- Al5GaP3As3 (P3m1), +1% biaxial strain in the (0001) plane: PBEsol orientationally averaged effective hole mass (harmonic average) 0.273 m₀, ΔE vs. the undeformed cell 2.277 meV per atom, mean in-plane stress (negative in compression) 1.669 GPa
- SiSn (Imm2), +1.2% biaxial strain in the (001) plane: MACE-MPA-0 (machine-learned potential) ΔE vs. the undeformed cell 1.597 meV per atom, mean in-plane stress (negative in compression) 0.772 GPa
- Ba2AlTaO6 (P4/mmm): MS2 computed minimum vertical band gap 1.474 eV
- Ti3N2O3 (Cm): r2SCAN computed minimum vertical band gap 2.092 eV
- Ru2Y2GeSi (Pmn21), +0.5% uniaxial strain along [100]: PET-OMat-S (machine-learned potential) volume per atom 18 Å^3/atom
- Sr2HfZrO6 (I4/m): r2SCAN (remark: doubtful: it includes the strain energy of another functional's geometry) E_f -3.6 eV atom⁻¹
- face-centered cubic Ni: r2SCAN bulk modulus 227 GPa [measured: bulk modulus 177.3 GPa (fcc)]
- CaCdZn2O4 (calcium cadmium zinc oxide) (Amm2): vdW-DF-C09 computed energy gap 0.9 eV
- Zr4S5Se3, freestanding sheet: HSE06@PBE computed minimum vertical band gap 1.636 eV
- HfTiC2 (hafnium titanium carbide) (C2/m), +1.2% biaxial strain in the (100) plane: r2SCAN electronic DOS in a window of about ±0.2 eV centered on the Fermi energy 0.127 states/eV per atom, ΔE vs. the undeformed cell 5.403 meV per atom, mean in-plane stress (negative in compression) 6.375 GPa
- YAlB2N4 (Pm): LDA (remark: doubtful: it includes the strain energy of another functional's geometry) E_f -1.2 eV atom⁻¹
- InGaS3 (indium gallium sulfide) (C2/m): PBEsol elastic-constant Debye temperature TD 258.1 K